Computed values

Compound & Symmetry & System & Functional & Remark & Effective mass of electrons [mₑ] & observed \\
\hline
SrTl2Se2O8 & R-3m & - & DFT (PBEsol) & - & 0.59 & - \\
PtSeO4 & Cmcm & at 2.5 GPa & r2SCAN+rVV10 & - & 0.51 & - \\
SrCu$_{2}$O$_{4}$ & I4$_{1}$/a, #88 & [110], [001] shear strain component = +3.6% & r2SCAN meta-GGA & doubtful: two programs disagree under PBEsol & 5.84 & - \\
BaTi$_{2}$O$_{5}$ & C2/m, #12 & at 4 GPa & DFT (PBEsol) & - & 0.81 & - \\
Cs2PbF6 & Fm-3m & - & DFT-LDA & - & 1.02 & - \\
C$_{8}$H$_{4}$Cr$_{2}$S$_{8}$P$_{2}$ & Cmce, #64 & - & rVV10 & - & 2.56 & - \\
Ge4SSe3 & Pm & +1% uniaxial strain along [010] & DFT-LDA & doubtful: it relaxed to a cell whose proportions differ from the given one's by over 8% & 0.20 & - \\
C$_{4}$H$_{9}$NO$_{4}$Se & Pc, #7 & biaxial ε$_{∥}$ = +1.6%, (001) plane & rVV10 & doubtful & 2.57 & - \\
NiSeO$_{3}$ & Pnma, #62 & biaxial ε$_{∥}$ = -4.5%, (001) plane & HSE06 hybrid DFT & not the ground state & 1.13 & - \\
Ag$_{3}$Cu$_{3}$P$_{2}$S$_{8}$ & P1, #1 & - & DFT (PBEsol) & - & 0.20 & - \\
Mn3Al3SiGe2 & Aem2 & - & r2SCAN meta-GGA & - & 1.02 & - \\
ZnS & P3m1, #156 & - & DFT-LDA & - & 0.16 & ZnS (phase not stated): electron mass = 0.27 m_e \\